Simulation summary

When interstitial O near the interface of amorphous Al2O3 on amorphous In3GaZn2O8 (5.6 Å into the amorphous Al2O3 from interface 1, bonded to 1 Al + 1 O at charge 0, bonded to 3 Al at charge -2) is calculated with DFT (r2SCAN) (remark: one site in one model; the same calculation in HSE06 missed its lab check), the (0/-2) charge transition level above the VBM of amorphous In₃GaZn₂O₈ is 1.04 eV.
When the reaction cyclo[C(CH3)(O)CHCHCHCH]* → CH3C(O)CHCHCHCH* on Pt(111) is calculated with optB88-vdW//rev-vdW-DF2 (remark: the same calculation in rev-vdW-DF2 missed its lab check), the forward barrier Ea,fwd, referenced to the adsorbed reactant is 0.82 eV.
When Ca diffusing by the vacancy mechanism in MoC (space group P6̄m2) (substitutional on the Mo site, paired with a Mo vacancy, chemical potentials limited by the elemental phases or spontaneous vacancy formation, competing compounds neglected) is calculated with DFT (r2SCAN) (remark: this method missed its lab check; diffusion in real samples may be far faster), the activation energy of diffusion with equilibrium vacancies, Mo-rich is 8.24 eV and the activation energy of diffusion with equilibrium vacancies, C-rich is 7.81 eV.
When the reaction CH3CH2OH* → CH2CH2OH* + H* on Rh(111) precovered with 3.0 PF3 per nm² (1.01 nm² cell) is calculated with rev-vdW-DF2, the dTS(C-H), breaking bond is 1.52 Å, the modulus of the imaginary harmonic frequency of the transition structure on a rigid slab is 892 cm^-1, the Q_ads^TS (Bader, net) is 0.07 e and the zero-point energy contribution to the forward activation barrier is -0.16 eV.
When an O atom (bonded to 1 In and 2 Ga; 2.86 Å from the defect) at interstitial H (charge -1; as a hydroxyl; nearest metals Ga at 2.4 Å, Ga at 2.5 Å, In at 2.6 Å, Ga at 2.8 Å and In at 3.2 Å) in amorphous In-Ga-Zn oxide (In:Ga:Zn = 2:3:1) is calculated with DFT (r2SCAN) (remark: not checked against measurements; a learned potential made the glass; the structure isn't a minimum in HSE06; metals trap two of the electrons, and in HSE06 such forms are almost never as stable as charge +1; without the cell's charged background, about 0.2 eV higher per unit of positive charge; with the core hole its sign may differ), the initial-state O 1s core-level shift (CLS) from the mean O binding energy in the defect-free film is -0.01 eV and the initial-state O 1s core-level binding energy shift relative to the same atom in the defect-free structure is -0.10 eV.
We ran optB88-vdW//rev-vdW-DF2 on CH₃CH₂I* → CH₃CHI* + H* on Ir(111) at a MeCp precoverage of 1.9 nm⁻² (periodic surface cell of 1.61 square nanometres) (remark: not checked against measurements) and found that its ΔrE for separately adsorbed species is -0.08 eV.
We ran PBEsol on rescaled r²SCAN geometries on a freestanding 1.05-nm-diameter nanowire oriented along the [110] direction of HfN (space group Fm3̄m) (24 atoms/cell, cell formula Hf₁₂N₁₂, competing NM state) (remark: not checked against measurements; another spin state competes) and found that its ballistic conductance per unit cross-sectional area along the wire at room temperature is 0.654 ×10¹⁵ S/m².
We ran DD-r²SCAN on P on O's site in β-Ga2O3 (space group C2/m) (on the O site with 3 Ga neighbours at a mean 1.91 Å, net spin 1 μB at charge 0 and 0 μB at charge -1) (remark: one charge is never the lowest (negative U); such values missed their lab check) and found that its structural relaxation energy of the q = 0 state from the atomic positions of the q = -1 state is 1.18 eV, its Huang–Rhys factor in charge state 0, starting from the geometry of charge state -1 is 37, its effective phonon energy ħΩ in charge state 0, along the 0/-1 configuration coordinate is 26 meV, its structural relaxation energy of the q = -1 state from the atomic positions of the q = 0 state is 1.20 eV, its Huang–Rhys factor in charge state -1, starting from the geometry of charge state 0 is 36 and its effective phonon energy ħΩ in charge state -1, along the 0/-1 configuration coordinate is 28 meV.
We ran rev-vdW-DF2 on the reaction Al(Cp)* → Al* + (Cp)* on Al/Ru-terminated RuAl(110) (remark: this method missed its lab check; an adsorbate's ring lies on the surface, and has nearly left its metal) and found that its forward barrier Ea,fwd, referenced to the adsorbed reactant is 0.29 eV.
We ran RPBE//rev-vdW-DF2 on SiH3 adsorbed on Si-terminated tetragonal MoSi2(112) precovered with 3.6 (Cp) per nm² (periodic surface cell of 1.65 square nanometres) (remark: the same calculation in rev-vdW-DF2 missed its lab check on clean surfaces; the layer rearranges into a higher form than its reference, and a lower one may exist; the search may have missed a lower arrangement of the layer) and found that its E_form using SiH₄ gas and H₂ gas as references is 0.48 eV.
When the protonolysis reaction WBr₅ + HN(CH₃)₂ → W(N(CH₃)₂)Br₄ + HBr in the gas phase is calculated with transition-state theory with Eckart tunneling on ωB97M-V//ωB97X-D3(BJ) (remark: this method missed its lab check on rates; strong spin-orbit coupling is left out), the decadic logarithm of the fraction of reactive collisions in the infinite-pressure limit at 100 °C is -9.0, the decadic logarithm of the fraction of reactive collisions in the infinite-pressure limit at 200 °C is -8.4, the decadic logarithm of the fraction of reactive collisions in the infinite-pressure limit at 300 °C is -7.9 and the decadic logarithm of the fraction of reactive collisions in the infinite-pressure limit at 400 °C is -7.5.
We ran r²SCAN-D4//ωB97X-D3(BJ) on the gas-phase oxidative addition TaHCp2 + CH3OH → TaH2(CH3O)Cp2 (remark: the same calculation in ωB97M-V missed its lab check on activation energies; strong spin-orbit coupling is left out) and found that its ΔH‡(298 K) relative to separated reactants on the singlet surface is -17.3 kJ/mol.
When HF₂⁻-mediated Al–N bond scission in the AlN model cluster AlF₂(H₂O)-NHAl(OH)₂(H₂O) in water (with 3 extra explicit water molecules and 1 M etchant, route where the new group first attaches to the metal) is calculated with r²SCAN-D4/SMD//B3LYP-D4 (remark: this method missed its lab check; includes the metal's uptake of water; the metal may hold too few waters; forms with a further bridge, which can be much lower, were left out), the ΔGRC relative to isolated reactants (T = 25 °C) is -20.5 kJ/mol, the ΔG‡(TS1) vs. separated reactants (Al–F formation, 25 °C) is -4.6 kJ/mol, the ΔG of the first intermediate (bond unbroken, new non-aqua ligand on the metal) vs. separated reactants at 25 °C is -47.2 kJ/mol, the ΔG_TS2 relative to the free reactants (Al-F bond forming, T = 25 °C) is -26.7 kJ/mol, the ΔG of the second intermediate vs. separated reactants (bond intact, new ligand other than H2O on the metal, 25 °C) is -60.4 kJ/mol and the ΔG‡ for Al-N bond cleavage via TS3 measured from the separated reactants at 25 °C is -25.5 kJ/mol.
We ran LAK on r²SCAN geometries on the nearest metal to an H on metal at an O vacancy holding one H (charge -1; with two electrons trapped on metals) in a-In–Ga–Zn–O with cation ratio In:Ga:Zn = 4:2:3 (remark: such values missed their lab check; a learned potential made the glass; most sites may ionize in a larger cell; most sites are probably less stable than at charge +1) and found that its magnitude of the ⁶⁷Zn quadrupole coupling constant C_Q, averaged over 8 sites where the metal is Zn is 21.8 MHz, its smallest magnitude of C_Q = e²qQ/h for ⁶⁷Zn among 8 sites where the species is Zn is 14.4 MHz, its max abs(C_Q) of ⁶⁷Zn over 8 sites where the atom is Zn is 32.4 MHz and its 1σ spread in the magnitude of C_Q(⁶⁷Zn) across 8 Zn sites is 6.2 MHz.
When Cr migration by the vacancy mechanism in RhSi (space group Pnma) (on Rh's site, paired with a vacancy of Rh, axes b < a < c) is calculated with RPBE on r²SCAN geometries (remark: the same calculation in r2SCAN missed its lab check; an upper bound), the activation energy of diffusion at a fixed vacancy concentration is 2.52 eV.
We ran r²SCAN+rVV10 on a short-circuited metal-insulator-metal stack (metal: Mo(110), insulator: wurtzite Al₀.₆₇Sc₀.₃₃N(0001)) (8 cation planes thick, ordered alloy with zigzag chains of the rarer cation, bcc Mo strained to fit the film, single domain, with 1/3 O added for each outermost cation at its top interface, polarized toward the top interface, planes counted from the interface that the polarization points away from) (remark: not checked against measurements; an interface reacted) and found that its average atoms-in-molecules (AIM) charge per cation in cation layer 1 is 2.18 e, its average atoms-in-molecules (AIM) charge per cation in cation layer 2 is 2.23 e, its average atoms-in-molecules (AIM) charge per cation in cation layer 3 is 2.23 e, its average atoms-in-molecules (AIM) charge per cation in cation layer 4 is 2.22 e, its average atoms-in-molecules (AIM) charge per cation in cation layer 5 is 2.22 e and its average atoms-in-molecules (AIM) charge per cation in cation layer 6 is 2.22 e.
When one NO molecule in a-SiBCN (8 at.% H, Si₂₈B₂₄N₅₄C₈H₁₀ supercell) (guest in the most stable position of one cell, its centre 2.65 Å from the nearest atom of the empty glass, nearest guest–host pair O–H at 2.35 Å) is calculated with r²SCAN on r²SCAN+rVV10 geometries (remark: not checked against measurements; the glass is a bond-switching model; the search can miss sites where the gas takes an electron or reacts; for the intact gas, which may also react with the glass), the gas insertion energy E_ins (w.r.t. the free gas, negative for binding) is -0.17 eV.
When an O vacancy with added 2 H near the interface of amorphous Al2O3 on ZnO(11-20) (0.5 angstroms inside the Al₂O₃ (amorphous) from interface 1) is calculated with hybrid DFT (HSE06) (remark: one site in one model; a lower structure may be missing; includes a wider rearrangement of the stack; not checked against measurements), the binding energy (positive if bound) relative to 2 separate atoms of interstitial H 4.2 Å into the amorphous Al2O3 (Fermi level at mid-gap of ZnO) is -4.39 eV and the binding energy (positive if bound) relative to 2 separate atoms of interstitial H 4.2 Å into the amorphous Al2O3 (Fermi level at the CBM of ZnO) is -1.87 eV.
We ran harmonic transition-state theory on rev-vdW-DF2 on the reaction Ni(CH2CHCH2)(Cp)* → Ni(cyclo[CCHCHCHCH])(CH2CHCH2)* + H* on Ni/Si-terminated NiSi(111) precovered with 7.8 Ni per nm² (periodic surface cell of 1.16 square nanometres) (remark: this method missed its lab check on clean surfaces' barriers; may be too fast, as any rise to the separated fragments isn't counted) and found that its reactive sticking coefficient at 300 °C (log10) is 0.0.
When Re on the W site in W₂C (space group P3̄1m) is calculated with DFT (r2SCAN), the partial charge on rhenium from Bader analysis is 0.36 e, the Re site moment, m(Re) is 0 μB, the relaxation volume ΔV_rel is -0.8 Å3 and the shortest Re-C interatomic distance is 2.06 Å.
When C on the O site neighboring Ti on the Zr site in monoclinic ZrO₂ (space group P2₁/c) (ground-state structure at each charge state q) is calculated with DFT (r2SCAN) (remark: not checked against measurements), the lowest eigenvalue of the elastic dipole tensor in charge state +4, with the Fermi level at the VBM (positive for lattice expansion) is -0.6 eV, the median eigenvalue of Pij for q = +4 and EF = Ev (positive = lattice expansion) is 14.9 eV and the maximum eigenvalue of the elastic dipole tensor Pij for q = +4 and EF = E_VBM (positive = expansive) is 18.7 eV.
We ran PBE0-D3(BJ)//ωB97X-D3(BJ) on the reactant complex (RC) for the abstraction Pt(CH₃)₂(CO)₂(g) + Cl(g) → Pt(CH₂)(CH₃)(CO)₂(g) + HCl(g) (2S+1 = 2) (remark: not checked against measurements) and found that its ΔH(298 K) relative to separated reactants is -103.3 kJ/mol.
We ran HSE06 on r²SCAN geometries on a Zn atom (bonded to 3 O; 3.28 Å from the defect) at an O vacancy (charge +2; the missing O was bonded to 1 Ga and 3 Zn; nearest metals Zn at 2.3 Å, Zn at 2.8 Å, Zn at 3.3 Å, Zn at 3.3 Å and Zn at 3.6 Å) in amorphous Ga-Zn-O with Ga:Zn = 1:2 (remark: such values missed their lab check; a learned potential made the glass; includes a lasting rearrangement of the glass) and found that its C_Q(⁶⁷Zn) is 56.1 MHz.
We ran PBEsol on HSE06 geometries on Mg on Ga's site next to a vacancy of P in zinc-blende GaP (space group F-43m) (charge -3, spin 1/2, about Cs symmetry, nucleus: P with 4 Ga at 2.35 to 2.45 Å, 2.45 Å from the atom with the most spin, mean of 2 alike) (remark: the isotropic part lacks core polarization; in a test radical the isotropic part was over 25% off the all-electron value) and found that its isotropic ³¹P hyperfine coupling constant is 33.1 MHz and its ³¹P anisotropic hyperfine coupling constant b (A∥ = a + 2b) is 4.23 MHz.
When the reaction GeCl3* + H* → GeCl2* + HCl(g) (elimination from an adsorbed fragment; the group's Cl leaves with the other site's H) at the two atoms of one dimer (Si-GeCl3 and Si-H) on otherwise hydrogen-covered, 2×1-reconstructed (001) surface of silicon (computational cell spanning 2.36 nm^2) is calculated with HSE06-D3(BJ)//r²SCAN+rVV10 with a ωB97M-V cluster correction (remark: not checked against measurements; the path's product lies well above the lowest; the saddle may be that of another motion), the transition-state energy relative to the adsorbed products is 0.04 eV.
We ran r²SCAN+rVV10 on a Cl atom (in Cl5Si2; bonded to Si; one of 5 alike) of the adsorbed product of the step Si-H* + Si2Cl6 → Si-Si(SiCl3)Cl2* + HCl (SiCl3 = trichlorosilyl) on Si₀.₅Ge₀.₅(100)-(2×1) with the dangling bond of every dimer atom saturated by one H (adsorption density 0.82 nm⁻²) (remark: one random arrangement of the alloy; the product may have lower forms) and found that its bond distance R(Cl–Si) is 2.03 Å and its perpendicular height above the outermost heavy atom of the adsorbate-free substrate is 5.6 Å.
When an ordered monolayer of the carboxylic acid C13H26O2 (R-COOH → RCOO* + H*, R = dodecyl, H* on a surface anion) on clean MgO(100) surface (areal density 4.55 nm⁻², 2-molecule supercell) is calculated with r²SCAN+rVV10 on rev-vdW-DF2 geometries (remark: not checked against measurements), the grafting energy per molecule from the vapour onto the ungrafted surface (favourable when negative) is -2.63 eV.
When an F atom (in F5Mo; bonded to Mo, and to Hf of the surface) of reacted MoF6 (split into F5Mo (on Hf and O) and F (on Hf)) on fluorinated monoclinic HfO₂(001) with 7.6 × 10¹⁴ bridging F atoms/cm² (adsorption density 0.95 nm⁻²) is calculated with r²SCAN on r²SCAN+rVV10 geometries (remark: one of several forms of this termination; the surface is metastable, as it has a lower form; other products may be lower), the Q_Bader of F (ground state) is -0.68 e, the Q_Bader of F (final state, incl. core-hole charge) is 0.00 e and the adsorbate Bader electron gain in the core-hole state (overstates charge transfer) is 0.20.
When the reaction Al* + 3 F* + CH3CN(g) → Al vacancy + AlF3(CH3CN)(g) at a top Al atom (originally bonded to 6 F) on six-coordinate site of α-AlF₃(011̄2) (in-plane supercell area: 1.92 nm2) is calculated with HSE06-D3(BJ)//r²SCAN+rVV10 (remark: not checked against measurements), the overall reaction energy per atom removed is 3.87 eV.
When an ordered monolayer of the phosphonic acid C12H27O3P (R-PO(OH)2 → RPO3H* + ½ H2, R = dodecyl) on unpassivated θ-TaN(0001), Ta-terminated (areal density 4.48 nm⁻², 1-molecule supercell) is calculated with optB88-vdW on rev-vdW-DF2 geometries (remark: not checked against measurements; the uncoated surface has a lower, rebuilt form), the grafting energy per molecule from the vapour onto the ungrafted surface (favourable when negative) is -4.60 eV.
We ran TASK on vacant Ga site near the interface of pseudomorphic Al₀.₅Ga₀.₅N on GaN(0001) (1.6 Å into GaN from interface 2, N-polarity (0001̄) face of GaN touching Al₀.₅Ga₀.₅N, 4 bonds to N) (remark: one site in one model; the same calculation in HSE06 missed its lab check) and found that its effective correlation energy U for defect charge q = -1 is 0.43 eV and its effective correlation energy U for defect charge q = -2 is 0.48 eV.
We ran LAK on r²SCAN geometries on an In atom (bonded to 6 O; 3.94 Å from the defect) at interstitial H (charge +1; as a hydroxyl; nearest metals In at 2.7 Å, In at 2.7 Å, In at 2.7 Å, In at 3.2 Å and In at 3.8 Å) in amorphous In2O3 (remark: such values missed their lab check, which had only other elements; a learned potential made the glass; the structure isn't a minimum in HSE06) and found that its ¹¹⁵In NQCC (C_Q) is 184 MHz.